{"formula": "CrN2Rb", "sg": "Fd-3m", "case": "spin-orbit: if heavy", "xc": "r2SCAN meta-GGA", "logarithmic mean energy of the phonons that couple in r2SCAN, with any correction for spin-orbit coupling [meV]": 27.4, "London penetration depth without defects in r2SCAN, with any correction for spin-orbit coupling [nm]": 72, "coherence length without defects in r2SCAN, with any correction for spin-orbit coupling [nm]": 136, "spread of the superconducting gap over the Fermi surface in r2SCAN, with any correction for spin-orbit coupling [%]": 32, "product of λ and the phonons' mean square energy in r2SCAN, with any correction for spin-orbit coupling [meV²]": 1341}
{"formula": "BMo4P3", "sg": "P6_3/mmc", "case": "spin-orbit: if heavy", "xc": "r2SCAN meta-GGA", "logarithmic mean energy of the phonons that couple in r2SCAN, with any correction for spin-orbit coupling [meV]": 20.9, "London penetration depth without defects in r2SCAN, with any correction for spin-orbit coupling [nm]": 51, "coherence length without defects in r2SCAN, with any correction for spin-orbit coupling [nm]": 132, "spread of the superconducting gap over the Fermi surface in r2SCAN, with any correction for spin-orbit coupling [%]": 72, "product of λ and the phonons' mean square energy in r2SCAN, with any correction for spin-orbit coupling [meV²]": 495}
{"formula": "Mg6GaSi2", "sg": "P-3m1", "case": "spin-orbit: if heavy", "xc": "r2SCAN meta-GGA", "logarithmic mean energy of the phonons that couple in r2SCAN, with any correction for spin-orbit coupling [meV]": 19.9, "product of λ and the phonons' mean square energy in r2SCAN, with any correction for spin-orbit coupling [meV²]": 137}
{"formula": "Al2Zr3", "sg": "P4_2/mnm", "case": "spin-orbit: if heavy", "xc": "r2SCAN meta-GGA", "logarithmic mean energy of the phonons that couple in r2SCAN, with any correction for spin-orbit coupling [meV]": 12.4, "London penetration depth without defects in r2SCAN, with any correction for spin-orbit coupling [nm]": 101, "coherence length without defects in r2SCAN, with any correction for spin-orbit coupling [nm]": 18, "spread of the superconducting gap over the Fermi surface in r2SCAN, with any correction for spin-orbit coupling [%]": 68, "product of λ and the phonons' mean square energy in r2SCAN, with any correction for spin-orbit coupling [meV²]": 236}
{"formula": "NSY3", "sg": "C2/m", "case": "spin-orbit: if heavy", "xc": "r2SCAN meta-GGA", "logarithmic mean energy of the phonons that couple in r2SCAN, with any correction for spin-orbit coupling [meV]": 22.2, "product of λ and the phonons' mean square energy in r2SCAN, with any correction for spin-orbit coupling [meV²]": 232}
{"formula": "Y6Al2CH", "sg": "Fm-3m", "case": "spin-orbit: if heavy", "xc": "r2SCAN meta-GGA", "logarithmic mean energy of the phonons that couple in r2SCAN, with any correction for spin-orbit coupling [meV]": 14.5, "product of λ and the phonons' mean square energy in r2SCAN, with any correction for spin-orbit coupling [meV²]": 126}
{"formula": "O3Ti2", "sg": "C2/m", "case": "spin-orbit: if heavy", "xc": "r2SCAN meta-GGA", "logarithmic mean energy of the phonons that couple in r2SCAN, with any correction for spin-orbit coupling [meV]": 29.5, "London penetration depth without defects in r2SCAN, with any correction for spin-orbit coupling [nm]": 74, "coherence length without defects in r2SCAN, with any correction for spin-orbit coupling [nm]": 261, "spread of the superconducting gap over the Fermi surface in r2SCAN, with any correction for spin-orbit coupling [%]": 55, "product of λ and the phonons' mean square energy in r2SCAN, with any correction for spin-orbit coupling [meV²]": 669}
{"formula": "B4Mo3", "sg": "Immm", "case": "spin-orbit: if heavy", "xc": "r2SCAN meta-GGA", "logarithmic mean energy of the phonons that couple in r2SCAN, with any correction for spin-orbit coupling [meV]": 25.5, "London penetration depth without defects in r2SCAN, with any correction for spin-orbit coupling [nm]": 44, "coherence length without defects in r2SCAN, with any correction for spin-orbit coupling [nm]": 33, "spread of the superconducting gap over the Fermi surface in r2SCAN, with any correction for spin-orbit coupling [%]": 49, "product of λ and the phonons' mean square energy in r2SCAN, with any correction for spin-orbit coupling [meV²]": 1064}